With ωB97X-D3(BJ), we obtain for gaseous nacnac⁺ (singlet, rearranged, cation of: the neutral radical of the N,N'-dimethyl-2,4-pentanediiminato ligand) a closest C-H distance of 1.088 Å, a closest C-N distance of 1.347 Å and a shortest C-C distance of 1.395 Å.

Calculations on O adatom on a freestanding SnO monolayer with rev-vdW-DF2 (remark: not checked against measurements) yield a binding energy of the free neutral atom to the sheet (positive if bound) of 4.14 eV.

With LAK on r2SCAN geometries, we obtain for a Ga atom (bonded to 5 O; 2.54 Å from the defect) at interstitial H (charge +1; as a hydroxyl; nearest metals Ga at 2.4 Å, Ga at 2.5 Å, Ga at 2.8 Å, Ga at 2.8 Å and In at 3.2 Å) in amorphous In-Ga-Zn-O (In:Ga:Zn = 2:3:1) (remark: such values missed their lab check; a learned potential made the glass) a NQCC C_Q for Ga-71 of 6.2 MHz.

Calculations on the oxygen–hydrogen complex (O_C–H_i) in 4H-SiC (4H polytype, charge 0, spin 1/2, on the quasi-cubic site of C, about C1 symmetry, nucleus: C with 4 Si at 1.88 to 1.89 Å, 4.66 Å from the atom with the most spin) with HSE06 (remark: this charge is never the stable one; rough, as it's sensitive to the k-mesh) yield an A_iso(¹³C) of 16.0 MHz and a b(¹³C) (where A∥ = a + 2b) of 1.39 MHz.

Calculations on the reaction SnF3Cl(g) + e⁻ → SnF2Cl⁺(g) + F⁻(g) + e⁻ with PBE0-D3(BJ)//ωB97X-D3(BJ) (remark: not checked against measurements) yield a 0 K thermochemical limit for the reaction of 10.73 eV.

With optB88-vdW//rev-vdW-DF2, we obtain for PH2 adsorbed on IrAl(110) exposing both Al and Ir atoms (remark: the same calculation in rev-vdW-DF2 missed its lab check) a formation energy referenced to gas-phase PH3 and H2 of -1.84 eV.

Calculations on one F atom filling a monovacancy 4.7 Å beneath the Al(111) surface (F relaxes off the site) with RPBE on rescaled rev-vdW-DF2 geometries (remark: the same calculation in rev-vdW-DF2 missed its lab check on pure metals) yield an E_sub (F from HF(g) − ½H2(g), Al to Al(s)) of 0.57 eV.

Calculations on gaseous Ba(OH) (name: hydroxobarium) with ωB97M-V//ωB97X-D3(BJ) (remark: not checked against measurements) yield a vertical ionization potential of 4.42 eV, an adiabatic ionization potential of 4.39 eV, a vertical EA of 0.62 eV, an EA_ad of 0.66 eV and a vertical detachment energy of the anion of 0.66 eV.

With r²SCAN, we obtain for an In atom (bonded to 6 O; 3.88 Å from the defect) at an O vacancy holding one H (charge +1; as H on metal; the missing O was bonded to 2 In and 2 Ga; nearest metals Ga at 1.8 Å, In at 2.1 Å, Ga at 2.3 Å, In at 2.5 Å and In at 3.6 Å) in a-InGaZnO4 (cooling rate 270 K/ps) (remark: not checked against measurements; a learned potential made the glass; without the cell's charged background, about 0.2 eV higher per unit of positive charge; with the core hole its sign may differ) an initial-state In 1s core-level binding energy shift relative to the In average in the defect-free film of -0.08 eV and an In 1s binding energy shift in the initial-state approximation, relative to the same atom without the defect of 0.11 eV.

With PBEsol + Boltzmann transport, we obtain for hcp Ru (10-11) facet carrying one O adatom per cell (cut with its top layer 0.34 Å above the next, 105 Å² surface cell) (remark: the same calculation in r2SCAN missed its lab check) a degree of diffuse electron scattering, 1 - p (0 when purely specular) of 0.661, a Δρ·d per surface, thick-film limit, averaged over current directions of 5.98 μΩ cm nm, a one surface's contribution to (ρ − ρ0)d in a thick film with current along [1-210] of 5.73 μΩ cm nm, a one surface's contribution to (ρ − ρ0)d in a thick film with current along [10-1-2] of 6.24 μΩ cm nm, a σd (diffuse scattering, per defect) of 14.9 Å² and a defect-induced increase in the resistivity-thickness product, scaled to a defect density of 1 nm⁻² of 1.35 μΩ cm nm.

Calculations on the aqueous cleavage of the Si-O bond of SiF2-O in the ring SiF2O(SiH2O) (a cluster model of strained SiO2) by HF (3 further explicit waters, etchant at 1 mol/L, an alternative to the lowest path found, associative path) with r2SCAN-D4/SMD//B3LYP-D4 (remark: this method missed its lab check; rough, as a constrained structure stands in for a saddle) yield a ΔG‡(25 °C, largest rise from reactants or any earlier minimum) of 34.8 kJ/mol.

With scalar-relativistic r2SCAN, we obtain for an isolated system of one neutral barium atom and one neutral bismuth atom (lowest electronic state found) a relative energy E_rel of the second-lowest vs. the lowest electronic configuration found at 1.1 Å of 0.89 eV, a relative energy E_rel of the second-lowest vs. the lowest electronic configuration found at 1.2 Å of 0.03 eV, a relative energy E_rel of the second-lowest vs. the lowest electronic configuration found at 1.3 Å of 0.36 eV, a relative energy E_rel of the second-lowest vs. the lowest electronic configuration found at 1.4 Å of 0.37 eV, a relative energy E_rel of the second-lowest vs. the lowest electronic configuration found at 1.5 Å of 0.16 eV and a relative energy E_rel of the second-lowest vs. the lowest electronic configuration found at 1.6 Å of 0.11 eV.

With ωB97M-V//ωB97X-D3(BJ), we obtain for the gas-phase dissociative electron attachment e⁻ + SnH3(OMe) → SnH2(OMe) + H⁻ (remark: not checked against measurements) a 0 K thermochemical limit for the reaction of 2.37 eV.

With r2SCAN+rVV10, we obtain for EtOH adsorbed on bare Ti(0001) (coverage 0.84 per nm², intact) (remark: the slab's magnetism is unchecked; the slab's magnetism is probably much exaggerated; at best metastable, as a reacted form is lower in r2SCAN+rVV10) a shortest bond length between an O atom of the adsorbate and an Ti atom of the surface of 2.30 Å, a largest-magnitude change in C-O bond length on adsorption (signed) of 0.052 Å and a largest-magnitude change in O-H bond length on adsorption (signed) of 0.016 Å.

With HSE06 (relaxed in HSE06) + transition-state theory with r2SCAN prefactors, we obtain for oxygen vacancy in amorphous In–Ga–Zn–O (In:Ga:Zn = 5:1:6) (162-atom sample no. 1) (remark: a learned potential made the glass; not checked against measurements; the highest saddle's energy is only estimated) an Arrhenius activation energy of the defect diffusivity (q = +2, 100–400 °C) of 1.20 eV and a log10 of the frequency factor D0 for diffusion in cm²/s, charge +2, 100–400 °C of -1.3.

Calculations on the reaction YCl3* → Y vacancy + YCl3(g) at a top Y atom (originally bonded to 3 O and 3 F) on fluorinated bixbyite Y2O3(111), with 3.1 F per nm² (1.94 nm² cell) with rev-vdW-DF2//r2SCAN+rVV10 (remark: not checked against measurements; a state may be metastable) yield an E_des of the etch product of 7.88 eV.

Calculations on the gas-phase reaction Sn(NMe2)(OiPr)3 → Sn(OiPr)3 + NMe2 with r2SCAN-D4//PBE0-D3(BJ) (remark: not checked against measurements) yield a bond-breaking enthalpy at 298 K of 209.0 kJ/mol.

With r²SCAN, we obtain for Al on Ta's site in Ta2N in P-31m a Bader charge on Al of 1.43 e, a μ(Al) of 0.0 μ_B, a relaxation volume ΔV_rel of -2.1 Å3 and a nearest Al–N separation of 2.17 Å.

Calculations on the aqueous cleavage of the Si-N bond of SiF2-NH in the ring SiF2NH(SiH2NH)2 (a cluster model of silicon nitride) by OH⁻ (3 further explicit waters, etchant at 1 mol/L, associative path) with B3LYP-D4/C-PCM (remark: this method missed its lab check; ωB97M-V's Si-N barriers are far below those from measured etch rates) yield an increase in Gibbs energy at 25 °C across the pair of points setting the barrier in ωB97M-V of 58.2 kJ/mol.

Calculations on a sulfur dopant on a nitrogen site in h-BN in P6_3/mmc (with the pure elements as reservoirs) with r2SCAN+rVV10 with HSE06 band edges (remark: not converged with the cell's size; not checked against measurements) yield a defect formation energy E^f for a mid-gap Fermi level of 4.79 eV and an equilibrium charge state for a mid-gap Fermi level of 1 e.

With r2SCAN+rVV10, we obtain for BuSH adsorbed on dried amorphous SiO2, with strained, exposed Si and 1.4 free OH per nm² (coverage 0.69 per nm², intact) (remark: one small patch, and a learned potential made the glass; the surface is metastable, as it has a lower form) an adsorbate charge state from Bader charge analysis (net charge, electron gain negative) of 0.10 e and a ΔE_vac on adsorption of -0.73 eV.

Calculations on the first transition state in the aqueous oxidation of the Si-P bond of SiH2(OH)-PH2 (a cluster model of phosphorus-doped silicon) by peracetic acid (3 further explicit waters, etchant at 1 mol/L, multistep oxidation; at this point: P-O forms and O-O breaks) with B3LYP-D4/C-PCM yield a distance between the central Si and the leaving P of 2.277 Å and an imaginary frequency magnitude of 488 cm⁻¹.

With PBEsol, we obtain for interstitial F at the coincidence interface of tetragonal WSi2(110) with Ta-terminated WC-type TaN(0001) (one solute atom per 0.71 nm², matched at 4:9 surface cells, rotated by 0.2°, TaN strained by 3.1% and 2.3%) (remark: the same calculation in r2SCAN missed its lab check; an idealized interface, with no sites tried inside the TaN; the conductor would break within itself first) a Rice-Wang strengthening energy per solute atom (positive = strengthening, negative = embrittling), solute remaining on the TaN surface of -3.68 eV.

Calculations on an O atom (bonded to 2 In, 1 Ga and 1 Zn; to 1 In, 1 Ga and 1 Zn without the defect; 2.32 Å from the defect) at an O vacancy holding two H (charge 0; as two H on metals; the missing O was bonded to 1 In, 2 Ga and 1 Zn; nearest metals Zn at 1.9 Å, Ga at 2.0 Å, In at 2.2 Å, Ga at 3.0 Å and Ga at 3.2 Å) in amorphous In-Ga-Zn oxide (In:Ga:Zn = 1:2:1) with HSE06 on r2SCAN geometries (remark: such values missed their lab check; a learned potential made the glass; includes a lasting rearrangement of the glass) yield a ¹⁷O quadrupole coupling constant (C_Q) of -2.44 MHz.